{"formula": "amorphous HfO2 with 6.7 OH per nm²", "case": "HfI4 adsorbed on a full inhibitor layer of acetic acid (bound by AcOH + OH* → C2H3O2* + H2O; 6.7 per nm²), 1.19 nm² cell, gas at 10 Pa", "xc": "transition-state theory on HSE06-D3(BJ)//r²SCAN+rVV10", "remark": "not checked against measurements; one patch of a glass that a learned potential made; with estimated vibrations", "log10 θeq of the intact molecule at 250 °C, neglecting reactions": 0.0}
{"formula": "clean W(110)", "case": "HfCl4 adsorbed on a full inhibitor layer of pyrrole (bound by pyrrole → C4H4N* + ½ H2; 4.7 per nm²), less one molecule per cell,, 1.48 nm² slab cell, gas phase at 10 Pa", "xc": "transition-state theory on r²SCAN+rVV10", "remark": "not checked against measurements; with estimated vibrations", "log10 θeq of the intact molecule at 250 °C, neglecting reactions": -0.2}
{"formula": "methyl-terminated amorphous SiO2 with residual OH (2.8 Si-CH3 and 1.4 OH per nm²), a model of SiOCH", "case": "butyltrihydroxysilane adsorbed, 1.45 nm² slab cell, gas phase at 10 Pa", "xc": "transition-state theory on optB88-vdW//r²SCAN+rVV10", "remark": "not checked against measurements; one patch of a glass that a learned potential made; the slab may have a lower form", "log10 θeq of the intact molecule at 250 °C, neglecting reactions": -3.4}
{"formula": "clean Ru(0001)", "case": "HfCl4 adsorbed on a full inhibitor layer of butylamine (bound by BuNH2 → C4H10N* + ½ H2; 2.5 per nm²), less one molecule per cell,, 1.57 nm² slab cell, gas phase at 10 Pa", "xc": "transition-state theory on rev-vdW-DF2//r²SCAN+rVV10", "remark": "not checked against measurements; with estimated vibrations", "log10 θeq of the intact molecule at 250 °C, neglecting reactions": 0.0}
{"formula": "a-Si3N4 with 4.3 NH2/nm² and 4.3 NH/nm²", "case": "tricarbonyl(1,3-cyclohexadiene)ruthenium adsorbed on a full inhibitor layer of acetylacetone (enol) (bound by Hacac + NH2* → C5H7O2* + NH3; 3.4 per nm²), 1.16 nm² slab cell, gas phase at 10 Pa", "xc": "transition-state theory on HSE06-D3(BJ)//r²SCAN+rVV10", "remark": "not checked against measurements; one patch of a glass that a learned potential made; the slab has a lower form; with estimated vibrations", "log10 θeq of the intact molecule at 250 °C, neglecting reactions": -9.0}
{"formula": "bare TiN(100) surface", "case": "tetrakis(dimethylamido)zirconium adsorbed on a full inhibitor layer of bis(dimethylamino)dimethylsilane (bound by SiMe2(NMe2)2 → SiC4H12N* + C2H6N*; 1.1 per nm²), 1.78 nm² slab cell, gas phase at 10 Pa", "xc": "transition-state theory on optB88-vdW//r²SCAN+rVV10", "remark": "not checked against measurements; with estimated vibrations", "log10 θeq of the intact molecule at 250 °C, neglecting reactions": -6.2}
{"formula": "amorphous Al2O3 with 7.2 OH/nm²", "case": "tetrakis(dimethylamido)molybdenum adsorbed, 1.11 nm² slab cell, gas phase at 10 Pa", "xc": "transition-state theory on rev-vdW-DF2//r²SCAN+rVV10", "remark": "not checked against measurements; a lower, reacted state exists; a structure isn't fully relaxed; one patch of a glass that a learned potential made; the slab has a lower form", "log10 θeq of the intact molecule at 250 °C, neglecting reactions": -8.2}
{"formula": "clean Mo(110)", "case": "(diisopropylamino)silane adsorbed on a full inhibitor layer of (dimethylamino)trimethylsilane (bound by SiMe3(NMe2) → SiC5H14N* + ½ H2; 2.0 per nm²), 1.54 nm² slab cell, gas phase at 10 Pa", "xc": "transition-state theory on optB88-vdW//r²SCAN+rVV10", "remark": "not checked against measurements; its electronic state is in doubt; with estimated vibrations", "log10 θeq of the intact molecule at 250 °C, neglecting reactions": -9.1}